- Be4Mg3Se2Te5 (R3m, #160): r²SCAN ΔE_f -0.74 eV/atom
- Cd4S3Te (Amm2, #38): r²SCAN ΔE_f -0.72 eV/atom
- SrZn2Al2 (I4/mmm): HSE (remark: doubtful: it includes the strain energy of another functional's geometry) ΔE_f -0.27 eV/atom
- CsBiIn2Br6 (R3, #146): r²SCAN+SOC ΔE_f -1.10 eV/atom